Q: What does GFN1-xTB (tight binding) give for AlB₆N₇ [Fmm2]?
A: The effective mass of electrons is 0.88 m0.

Q: What does optB88-vdW give for Al₃B₅N₈ [Cm]?
A: The effective mass of electrons is 0.42 m0.

Q: What does PBE give for GeN₂Sn [Ima2] (-1.5% (010) biaxial strain)?
A: The effective mass of electrons is 0.28 m0.

Q: What does r2SCAN give for GeO₈Si₂Sn [P2/m]?
A: The effective mass of electrons is 0.30 m0.

Task: estimate the mBJ result for AlBNP [P-6m2].
Answer: effective mass of electrons 0.31 m0

Q: What does PBEsol give for Bi₂FeO₆Sc [R3] (+1% (0001) biaxial strain) (remark: doubtful)?
A: The effective mass of electrons is 3.66 m0.

Task: estimate the GLLB-SC result for Al₂GaInN₄ [P-42m] (+1.6% uniaxial deformation along [001]).
Answer: effective mass of electrons 0.23 m0

Q: What does PBEsol+D3(BJ) give for pyrochlore Ge₂In₂O₇?
A: The effective mass of electrons is 0.19 m0.

Q: What does WC give for MgNb₂O₉Sr₃ [P-3m1] (+0.5% uniaxial deformation along [11-20])?
A: The effective mass of electrons is 0.66 m0.

Q: What does PBEsol give for Cd₂SSe [P-4m2]?
A: The effective mass of electrons is 0.08 m0.

Q: What does PBE give for InN₈Sc₇ [C2/m] (-0.5% (010) biaxial strain)?
A: The effective mass of electrons is 0.28 m0.

Task: estimate the PBEsol result for SnTiO2S2 [Cmmm].
Answer: effective mass of electrons 0.40 m0

Task: estimate the r2SCAN result for Mg2Zn4S3Se3 [P3m1].
Answer: effective mass of electrons 0.19 m0

Q: What does revPBE+SOC give for AlAs₂Ga [P3m1] (+3.6% (0001) biaxial strain, out-of-plane dimension fixed)?
A: The effective mass of electrons is 0.06 m0.

Q: What does r2SCAN give for a two-dimensional crystal of NbReS₄ (under an in-plane biaxial strain of +2.4%)?
A: The effective mass of electrons is 1.29 m0.

Q: What does r2SCAN give for AgS₂Sb [R3m] (remark: doubtful)?
A: The effective mass of electrons is 4.01 m0.

Task: estimate the PBE result for AlO₄Ta [C2/m].
Answer: effective mass of electrons 1.27 m0

Q: What does LDA give for GaAlO3 [I4/mcm]?
A: The effective mass of electrons is 0.18 m0.

Task: estimate the PBE+D3(BJ) result for AlGaIn₂SSe₃ [P3m1].
Answer: effective mass of electrons 0.14 m0

Q: What does PBEsol give for Ge₅N₈Si [I-4] (+0.75% (001) biaxial strain)?
A: The effective mass of electrons is 0.24 m0.

Q: What does PBE+D3 give for AlIn₅P₆ [Cm] (-3% uniaxial deformation along [001], cell otherwise fixed)?
A: The effective mass of electrons is 0.09 m0.

Q: What does GLLB-SC give for Al₃AsGaSb₃ [Cm]?
A: The effective mass of electrons is 0.09 m0.

Q: What does PBE+D3(BJ) give for AlInO₃ [R32] (-2.25% (11-20) biaxial strain)?
A: The effective mass of electrons is 0.26 m0.

Q: What does PBE give for PbSc₂Te₄ [Pnma]?
A: The effective mass of electrons is 0.52 m0.